{"compound": "SrCaGa", "space_group": "Pnma", "method": "DFT (r2SCAN)", "magnetic moment on the strontium atom [Bohr magnetons]": 0.07, "magnetic moment on the calcium atom [Bohr magnetons]": 0.09, "magnetic moment on the gallium atom [Bohr magnetons]": 0.34}
{"compound": "ordered K0.8Na0.2H", "space_group": "R-3m", "method": "DFT (r2SCAN)", "volume per atom [Å3/atom]": 20.8}
{"compound": "Y2Pd4CuP3", "space_group": "P-4m2", "method": "DFT (r2SCAN)", "unscreened Drude plasma frequency ħω_p [eV]": 3.81, "minimum unscreened plasma energy over polarizations [eV]": 2.68, "lowest plasmon energy ħω_pl [eV]": 15.34, "−Re(ε)/Im(ε) at a wavelength of 633 nm": 0.09, "solar absorptance αs (opaque) [%]": 47, "luminous transmittance T_lum for a 10 nm thin film [%]": 36}
{"compound": "La2CoPt3As4", "space_group": "P-4m2", "method": "DFT (r2SCAN)", "logarithmic volume derivative of the magnetic moment": 0.70, "inverse volume compressibility [GPa]": 127}